First-principles data

According to r²SCAN, the Te-C pair (Te_Si–Cᵢ) in elemental silicon (charge +2, C1 symmetry, local vibrational mode: the 4th highest of 5, mostly of atoms other than the defect's C) has a kinetic energy distribution (KED) fraction for one silicon atom 1.80 Å from the defect's carbon of 0.41, a mode kinetic energy fraction on the larger contributor of 2 nearby Si atoms of 0.22, a fractional contribution of a nearby silicon atom to the kinetic energy of the mode (lesser of 2 such contributions) of 0.14, a proportion of the vibrational mode's kinetic energy localised on the carbon of the defect of 0.06 and a kinetic energy distribution (KED) fraction for one silicon atom 1.91 Å from the defect's carbon of 0.02.